Computed values

Ti2CrIr2PdAl2 [P-4m2]
functional: DFT (r2SCAN)
sizes of spin moments (with spin-orbit coupling, Ti): 0.30 μB
sizes of spin moments (with spin-orbit coupling, Cr): 1.85 μB
net spin moment (with spin-orbit coupling): 1.09 μB per formula unit

NaOs2Br8 [P-1]
functional: r²SCAN+rVV10
sizes of spin moments (with spin-orbit coupling, Os): 0.25 μB

Yb4Ru7Sb6 [Im-3m]
functional: DFT (r2SCAN)
sizes of spin moments (with spin-orbit coupling, Yb): 0.35 μB
net spin moment (with spin-orbit coupling): 3.30 μB per formula unit

YAm5N6 [C2/m]
functional: DFT (r2SCAN)
sizes of spin moments (with spin-orbit coupling, Am): 5.35 μB
sizes of spin moments (with spin-orbit coupling, N): 0.28 μB
net spin moment (with spin-orbit coupling): 29.18 μB per formula unit